Computed values

## α-cristobalite SiO2(101) with 4.9 single silanols per nm², reaction O-WF5* + H → O-WF4* + HF (ligand's removal by a hydrogen atom; following O-H* + WF6 → O-WF5* + HF; the grafted W is bonded to one O of the surface), 1.63 nm² cell
HSE06-D3(BJ)//r2SCAN+rVV10 results
remark: not checked against measurements
activation barrier (from the adsorbed state): 0.49 eV
transition-state energy (relative to the separated reactants): 0.48 eV
reverse barrier (from the adsorbed products): 1.82 eV

## Si(001)-(2×1):H, reaction GeH2(g) + H* → GeH3* (insertion in a surface bond) at a surface Si atom, surface supercell of 2.36 nm²
r2SCAN+rVV10 results
remark: not checked against measurements
activation barrier (from the adsorbed state): 0.18 eV
transition-state energy (relative to the separated reactants): -0.85 eV
reverse barrier: 1.43 eV